At the HSE06+D3(BJ)//r2SCAN+rVV10 level, Cu_6 cluster supported on a MoTe2 monolayer (most stable configuration found, no reaction with the surface) (remark: the same calculation in r2SCAN+rVV10 missed its lab check) shows a binding energy per atom against isolated adatoms (positive if bound) of 0.73 eV, a binding energy per atom against free atoms (positive if bound) of 2.34 eV and an energy to split into adsorbed clusters of 4 and 2 atoms of 2.16 eV. At the GGA-PBEsol level, Mo_3 cluster adsorbed on W(110) (most stable configuration found, no reaction with the surface) (remark: the same calculation in r2SCAN+rVV10 missed its lab check) shows a binding energy per atom against isolated adatoms (positive if bound) of 0.23 eV, an energy to detach one atom as an isolated adatom of 0.39 eV, an energy per atom relative to the bulk metal of 0.68 eV and a binding energy per atom against free atoms (positive if bound) of 6.44 eV. According to r2SCAN+rVV10, a 2-atom Ru cluster on chlorinated monoclinic HfO2(-111), with 2.3 terminal Cl and 6.9 bridging Cl per nm² (best structure found, including reacted configurations) (remark: this method missed its lab check; may include a change of the surface itself; it reacts with the surface, and a lower structure may well be missing) has a binding energy per atom against isolated adatoms (positive if bound) of 0.15 eV, an energy per atom relative to the bulk metal of 2.93 eV and a binding energy per atom against free atoms (positive if bound) of 3.75 eV. At the GGA-PBEsol level, a 4-atom Ti cluster on bare β-Mo2N(001) (lowest form found, unreacted with the surface) (remark: the same calculation in r2SCAN+rVV10 missed its lab check; rests on an intact structure that is metastable against reacting with the surface) shows a binding energy per atom against isolated adatoms (positive if bound) of 0.56 eV, an energy to detach one atom as an isolated adatom of 1.19 eV, an energy per atom relative to the bulk metal of 0.12 eV, a binding energy per atom against free atoms (positive if bound) of 5.71 eV and an energy to split into adsorbed clusters of 2 and 2 atoms of 1.44 eV. At the GGA-PBEsol level, Sb_5 cluster adsorbed on Ru(0001) (most stable configuration found, no reaction with the surface) (remark: the same calculation in r2SCAN+rVV10 missed its lab check) shows a binding energy per atom against isolated adatoms (positive if bound) of 0.04 eV, a binding energy per atom against free atoms (positive if bound) of 4.94 eV and an energy to split into adsorbed clusters of 3 and 2 atoms of -0.12 eV. At the HSE06+D3(BJ)//r2SCAN+rVV10 level, Mo_4 cluster supported on a MoSe2 monolayer (most stable configuration found, no reaction with the surface) (remark: the same calculation in r2SCAN+rVV10 missed its lab check; rests on an intact structure that is metastable against reacting with the surface; the program warned about an electronic state) shows a binding energy per atom against isolated adatoms (positive if bound) of 1.44 eV, a binding energy per atom against free atoms (positive if bound) of 2.70 eV and an energy to split into adsorbed clusters of 2 and 2 atoms of 2.34 eV. According to r2SCAN+rVV10, a 3-atom silver nucleus on clean TiN(111) (Ti-terminated) (most stable configuration found, no reaction with the surface) (remark: this method missed its lab check; the program warned about an electronic state; the slab's magnetism may be an artefact) has a binding energy per atom against isolated adatoms (positive if bound) of 0.15 eV, an energy to detach one atom as an isolated adatom of 0.28 eV, an energy per atom relative to the bulk metal of -0.20 eV and a binding energy per atom against free atoms (positive if bound) of 3.37 eV. According to HSE06+D3(BJ)//r2SCAN+rVV10, a 2-atom ruthenium cluster adsorbed on the (2×1)-reconstructed Si(100) surface passivated by one OH and one H per dimer, with all OH aligned on one side of the row (best structure found, including reacted configurations) (remark: the same calculation in r2SCAN+rVV10 missed its lab check; an atom lies within the surface; it reacts with the surface, and a lower structure may well be missing; the program warned about an electronic state) has a binding energy per atom against isolated adatoms (positive if bound) of 0.21 eV and a binding energy per atom against free atoms (positive if bound) of 4.64 eV. At the r2SCAN+rVV10 level, the Ru cluster of 5 atoms on the hydroxylated α-Al2O3(0001) surface, with 15.3 bridging OH per nm² (most stable configuration found, no reaction with the surface) (remark: this method missed its lab check; rests on an intact structure that is metastable against reacting with the surface; the program warned about an electronic state) shows a binding energy per atom against isolated adatoms (positive if bound) of 2.39 eV and an energy to detach one atom as an isolated adatom of 3.44 eV. At the HSE06+D3(BJ)//r2SCAN+rVV10 level, a 6-atom W cluster on the β-Si3N4(10-10) surface with NH2 and NH groups at 4.5 and 4.5 per nm², respectively (most stable configuration found, no reaction with the surface) (remark: the same calculation in r2SCAN+rVV10 missed its lab check; may include a change of the surface itself; rests on an intact structure that is metastable against reacting with the surface) shows a binding energy per atom against isolated adatoms (positive if bound) of 3.76 eV. According to GGA-PBEsol, a 2-atom Ni cluster on monolayer MoS2 (lowest form found, unreacted with the surface) (remark: the same calculation in r2SCAN+rVV10 missed its lab check) has a binding energy per atom against isolated adatoms (positive if bound) of 0.04 eV, an energy to detach one atom as an isolated adatom of 0.08 eV, an energy per atom relative to the bulk metal of 1.38 eV and a binding energy per atom against free atoms (positive if bound) of 4.08 eV. At the RPBE level, Cu6/Cu(100) (most stable configuration found, no reaction with the surface) (remark: the same calculation in r2SCAN+rVV10 missed its lab check; a larger cell may hold a lower, longer shape) shows a binding energy per atom against isolated adatoms (positive if bound) of 0.30 eV, an energy to detach one atom as an isolated adatom of 0.46 eV, an energy per atom relative to the bulk metal of 0.25 eV, a binding energy per atom against free atoms (positive if bound) of 2.79 eV, an energy to split into adsorbed clusters of 4 and 2 atoms of 0.46 eV and an energy to split into adsorbed clusters of 3 and 3 atoms of 0.51 eV. According to r2SCAN+rVV10, an adsorbed Rh cluster of 3 atoms on alpha-cristobalite SiO2 (101) having 4.9 Si-CH3 terminations per nm² (most stable configuration found, no reaction with the surface) (remark: this method missed its lab check; an atom lies within the surface; rests on an intact structure that is metastable against reacting with the surface) has a binding energy per atom against isolated adatoms (positive if bound) of 0.78 eV and an energy to detach one atom as an isolated adatom of 1.63 eV. According to GGA-PBEsol, 6-atom In cluster on clean W2N(001) in the tetragonal β-Mo2N structure type (most stable configuration found, no reaction with the surface) (remark: the same calculation in r2SCAN+rVV10 missed its lab check; a larger cell may hold a lower, longer shape; the surface is metastable, as it has a lower form) has a binding energy per atom against isolated adatoms (positive if bound) of -0.07 eV, an energy to detach one atom as an isolated adatom of -0.37 eV, a binding energy per atom against free atoms (positive if bound) of 3.44 eV, an energy to split into adsorbed clusters of 4 and 2 atoms of -0.02 eV and an energy to split into adsorbed clusters of 3 and 3 atoms of -0.22 eV. According to GGA-PBEsol, Ru_6 cluster adsorbed on Rh(111) (most stable configuration found, no reaction with the surface) (remark: the same calculation in r2SCAN+rVV10 missed its lab check) has a binding energy per atom against isolated adatoms (positive if bound) of 1.14 eV, an energy to detach one atom as an isolated adatom of 1.69 eV, an energy per atom relative to the bulk metal of 1.27 eV, a binding energy per atom against free atoms (positive if bound) of 6.49 eV, an energy to split into adsorbed clusters of 4 and 2 atoms of 1.96 eV and an energy to split into adsorbed clusters of 3 and 3 atoms of 2.10 eV. According to rev-vdW-DF2, the GaN(10-10)-supported Pd_4 cluster (bare support) (most stable configuration found, no reaction with the surface) (remark: the same calculation in r2SCAN+rVV10 missed its lab check) has a binding energy per atom against isolated adatoms (positive if bound) of 0.35 eV, an energy to detach one atom as an isolated adatom of 0.67 eV, an energy per atom relative to the bulk metal of 0.96 eV, a binding energy per atom against free atoms (positive if bound) of 3.06 eV and an energy to split into adsorbed clusters of 2 and 2 atoms of 0.72 eV. At the rev-vdW-DF2 level, Cu_4 on clean monoclinic ZrO2(-111) (most stable configuration found, no reaction with the surface) (remark: the same calculation in r2SCAN+rVV10 missed its lab check) shows a binding energy per atom against isolated adatoms (positive if bound) of 1.11 eV, an energy to detach one atom as an isolated adatom of 1.80 eV, an energy per atom relative to the bulk metal of 1.24 eV, a binding energy per atom against free atoms (positive if bound) of 2.36 eV and an energy to split into adsorbed clusters of 2 and 2 atoms of 0.82 eV. At the GGA-PBEsol level, a 2-atom cobalt cluster supported on monolayer HfS2 in the 1T phase (most stable configuration found, no reaction with the surface) (remark: the same calculation in r2SCAN+rVV10 missed its lab check; rests on an intact structure that is metastable against reacting with the surface) shows a binding energy per atom against isolated adatoms (positive if bound) of -0.20 eV, an energy to detach one atom as an isolated adatom of -0.40 eV, an energy per atom relative to the bulk metal of 1.17 eV and a binding energy per atom against free atoms (positive if bound) of 4.65 eV. According to rev-vdW-DF2, Mn_4 cluster supported on a WSe2 monolayer (most stable configuration found, no reaction with the surface) (remark: the same calculation in r2SCAN+rVV10 missed its lab check) has a binding energy per atom against isolated adatoms (positive if bound) of 1.06 eV, an energy to detach one atom as an isolated adatom of 1.60 eV, a binding energy per atom against free atoms (positive if bound) of 1.51 eV and an energy to split into adsorbed clusters of 2 and 2 atoms of 2.29 eV. At the RPBE level, a 3-atom Ir cluster on Pt(111) (lowest form found, unreacted with the surface) (remark: the same calculation in r2SCAN+rVV10 missed its lab check) shows a binding energy per atom against isolated adatoms (positive if bound) of 0.68 eV, an energy to detach one atom as an isolated adatom of 1.17 eV, an energy per atom relative to the bulk metal of 1.54 eV and a binding energy per atom against free atoms (positive if bound) of 4.99 eV. At the RPBE level, a 3-atom Au cluster on Al(111) (lowest form found, unreacted with the surface) (remark: the same calculation in r2SCAN+rVV10 missed its lab check) shows a binding energy per atom against isolated adatoms (positive if bound) of 0.02 eV, an energy to detach one atom as an isolated adatom of 0.01 eV, an energy per atom relative to the bulk metal of -0.44 eV and a binding energy per atom against free atoms (positive if bound) of 2.90 eV. At the RPBE level, Au_6/θ-TaN(0001)-Ta (clean surface, Ta-terminated) (most stable configuration found, no reaction with the surface) (remark: the same calculation in r2SCAN+rVV10 missed its lab check; a larger cell may hold a lower, longer shape) shows a binding energy per atom against isolated adatoms (positive if bound) of -0.19 eV, an energy to detach one atom as an isolated adatom of -0.28 eV, an energy per atom relative to the bulk metal of -0.98 eV, a binding energy per atom against free atoms (positive if bound) of 3.43 eV, an energy to split into adsorbed clusters of 4 and 2 atoms of -0.44 eV and an energy to split into adsorbed clusters of 3 and 3 atoms of -0.57 eV. At the rev-vdW-DF2 level, W_3 cluster supported on a WS2 monolayer (most stable configuration found, no reaction with the surface) (remark: the same calculation in r2SCAN+rVV10 missed its lab check; rests on an intact structure that is metastable against reacting with the surface) shows a binding energy per atom against isolated adatoms (positive if bound) of 2.78 eV, an energy per atom relative to the bulk metal of 4.32 eV and a binding energy per atom against free atoms (positive if bound) of 4.42 eV. According to r2SCAN+rVV10, the AlN(10-10)-supported Bi_4 cluster (bare support) (most stable configuration found, no reaction with the surface) (remark: this method missed its lab check) has a binding energy per atom against isolated adatoms (positive if bound) of 0.83 eV, an energy to detach one atom as an isolated adatom of 1.39 eV, a binding energy per atom against free atoms (positive if bound) of 2.85 eV and an energy to split into adsorbed clusters of 2 and 2 atoms of 0.73 eV. According to GGA-PBEsol, the TaC(100)-supported Pt_6 cluster (bare support) (most stable configuration found, no reaction with the surface) (remark: the same calculation in r2SCAN+rVV10 missed its lab check) has a binding energy per atom against isolated adatoms (positive if bound) of 0.62 eV, an energy per atom relative to the bulk metal of 0.40 eV, an energy to split into adsorbed clusters of 4 and 2 atoms of 0.79 eV and an energy to split into adsorbed clusters of 3 and 3 atoms of 0.70 eV. At the rev-vdW-DF2 level, Mn4 cluster adsorbed on graphene (most stable configuration found, no reaction with the surface) (remark: the same calculation in r2SCAN+rVV10 missed its lab check) shows a binding energy per atom against isolated adatoms (positive if bound) of 1.28 eV, an energy to detach one atom as an isolated adatom of 1.98 eV, a binding energy per atom against free atoms (positive if bound) of 1.48 eV and an energy to split into adsorbed clusters of 2 and 2 atoms of 2.56 eV. At the r2SCAN+rVV10 level, In_6 cluster adsorbed on Ta(110) (most stable configuration found, no reaction with the surface) (remark: this method missed its lab check; a larger cell may hold a lower, longer shape) shows a binding energy per atom against isolated adatoms (positive if bound) of 0.27 eV, an energy to detach one atom as an isolated adatom of 0.40 eV, a binding energy per atom against free atoms (positive if bound) of 3.45 eV, an energy to split into adsorbed clusters of 4 and 2 atoms of 0.60 eV and an energy to split into adsorbed clusters of 3 and 3 atoms of 0.59 eV. At the rev-vdW-DF2 level, a 3-atom Rh cluster on a single sheet of h-BN (most stable configuration found, no reaction with the surface) (remark: the same calculation in r2SCAN+rVV10 missed its lab check) shows a binding energy per atom against isolated adatoms (positive if bound) of 1.39 eV, an energy to detach one atom as an isolated adatom of 2.33 eV, an energy per atom relative to the bulk metal of 3.36 eV and a binding energy per atom against free atoms (positive if bound) of 2.75 eV. According to r2SCAN+rVV10, a 3-atom Ru cluster on bare NiSi(010), in the setting Pnma, whose b is the shortest axis (best structure found, including reacted configurations) (remark: this method missed its lab check; may include a change of the surface itself; it reacts with the surface, and a lower structure may well be missing; the thin slab distorts; the surface is metastable, as it has a lower form) has a binding energy per atom against isolated adatoms (positive if bound) of -0.05 eV, an energy per atom relative to the bulk metal of -0.30 eV and a binding energy per atom against free atoms (positive if bound) of 6.97 eV. At the r2SCAN+rVV10 level, the ZrN(100)-supported In_5 cluster (bare support) (most stable configuration found, no reaction with the surface) (remark: this method missed its lab check) shows a binding energy per atom against isolated adatoms (positive if bound) of 0.27 eV, an energy to detach one atom as an isolated adatom of 0.03 eV, a binding energy per atom against free atoms (positive if bound) of 2.87 eV and an energy to split into adsorbed clusters of 3 and 2 atoms of 0.10 eV. At the GGA-PBEsol level, a 5-atom Ru cluster on bare MgO(100) (lowest form found, unreacted with the surface) (remark: the same calculation in r2SCAN+rVV10 missed its lab check) shows a binding energy per atom against isolated adatoms (positive if bound) of 2.99 eV, an energy to detach one atom as an isolated adatom of 4.32 eV, an energy per atom relative to the bulk metal of 3.10 eV, a binding energy per atom against free atoms (positive if bound) of 4.67 eV and an energy to split into adsorbed clusters of 3 and 2 atoms of 5.41 eV. According to GGA-PBEsol, Ti_6 cluster adsorbed on Ir(111) (most stable configuration found, no reaction with the surface) (remark: the same calculation in r2SCAN+rVV10 missed its lab check; a larger cell may hold a lower, longer shape) has a binding energy per atom against isolated adatoms (positive if bound) of -0.52 eV, an energy to detach one atom as an isolated adatom of -0.57 eV, an energy per atom relative to the bulk metal of -0.84 eV, a binding energy per atom against free atoms (positive if bound) of 6.66 eV, an energy to split into adsorbed clusters of 4 and 2 atoms of -1.07 eV and an energy to split into adsorbed clusters of 3 and 3 atoms of -1.26 eV.